tantalum iridium germanide Ta2IrGe2 in P4/mbm, No. 127; r2SCAN; ρ_calc: 14.49 g cm⁻³; average nearest-neighbor distance: 2.534 angstrom; unit-cell edge length a: 6.215 angstrom; unit-cell edge length c: 4.150 angstrom; mean Ta-site bond distance (CN = 15): 3.008 angstrom
magnesium mercury zinc telluride Mg2Hg2ZnTe5 in R3m, No. 160, R3m order with 12% unlike pairs; r2SCAN; ρ_calc: 5.730 g cm⁻³; average nearest-neighbor distance: 2.767 angstrom; unit-cell edge length a: 4.556 angstrom; unit-cell edge length c: 111.5 angstrom
C12H10I2ZnN2O4 in P-1; HSE06+D3; ρ_calc: 2.457 g cm⁻³; average nearest-neighbor distance: 1.273 angstrom; unit-cell edge length a: 4.007 angstrom; b lattice parameter: 7.396 angstrom; unit-cell edge length c: 13.25 angstrom; mean I-site bond distance (CN = 5): 2.949 angstrom
Mo3Al2 in P4/mbm; r2SCAN; ρ_calc: 7.466 g cm⁻³; average nearest-neighbor distance: 2.531 angstrom; unit-cell edge length a: 6.742 angstrom; unit-cell edge length c: 3.345 angstrom; average distance from the Al site to its first coordination shell: 2.473 angstrom
HfTaNb in P3m1; PBEsol; ρ_calc: 13.37 g cm⁻³; average nearest-neighbor distance: 2.836 angstrom; unit-cell edge length a: 4.693 angstrom; unit-cell edge length c: 2.945 angstrom; mean Hf-site bond distance (CN = 14): 3.079 angstrom
Ga4NAs3 in Pmm2, No. 25; r2SCAN; ρ_calc: 5.523 g cm⁻³; average nearest-neighbor distance: 2.214 angstrom; unit-cell edge length a: 3.813 angstrom; b lattice parameter: 7.689 angstrom; unit-cell edge length c: 5.308 angstrom
VTiPtSe6 in P3m1; rev-vdW-DF2; ρ_calc: 6.700 g cm⁻³; average nearest-neighbor distance: 2.534 angstrom; unit-cell edge length a: 3.585 angstrom; unit-cell edge length c: 17.09 angstrom; mean Ti-site bond distance (CN = 6): 2.570 angstrom
NbAg5Zn4 intermetallic in P4/mmm, No. 123; r2SCAN; ρ_calc: 9.332 g cm⁻³; average nearest-neighbor distance: 2.770 angstrom; unit-cell edge length a: 2.852 angstrom; unit-cell edge length c: 19.55 angstrom; mean Nb-site bond distance (CN = 12): 2.935 angstrom
Sn2SiSe3S in Cm, No. 8, Cm order with 39% unlike pairs; r2SCAN; ρ_calc: 4.154 g cm⁻³; average nearest-neighbor distance: 2.362 angstrom; unit-cell edge length a: 11.80 angstrom; b lattice parameter: 7.785 angstrom; unit-cell edge length c: 9.940 angstrom; conventional-cell β: 110.6 °
Hf7Rh6 intermetallic in R-3m, No. 166; r2SCAN; ρ_calc: 13.59 g cm⁻³; average nearest-neighbor distance: 2.710 angstrom; unit-cell edge length a: 5.423 angstrom; unit-cell edge length c: 26.87 angstrom; average distance from the Hf site to its first coordination shell: 3.045 angstrom
magnesium zinc lanthanum germanide MgZnLa2Ge2 in Immm, No. 71; r2SCAN; ρ_calc: 5.857 g cm⁻³; average nearest-neighbor distance: 2.979 angstrom; unit-cell edge length a: 4.289 angstrom; b lattice parameter: 4.305 angstrom; unit-cell edge length c: 15.74 angstrom; mean Ge-site bond distance (CN = 9): 3.043 angstrom
Ti5W2 intermetallic in I4/mmm, No. 139; r2SCAN; ρ_calc: 8.514 g cm⁻³; average nearest-neighbor distance: 2.781 angstrom; unit-cell edge length a: 3.125 angstrom; unit-cell edge length c: 24.24 angstrom; average distance from the Ti site to its first coordination shell: 2.932 angstrom